Calculated properties

formula, symmetry, case, method, "defect's donor level by DD-RSH-CAM, below the conduction-band bottom [eV]", "defect's acceptor level by DD-RSH-CAM, above the valence-band top [eV]", "defect's deepest level by DD-RSH-CAM, from the nearer band edge [eV]"
mercury zinc sulfide (Hg₂ZnS₃), "Cmc2₁, #36", vacant Hg site (Va_{Hg}), the study of a defect in DD-RSH-CAM (in r²SCAN's lattice), 0.68, 0.93, 0.68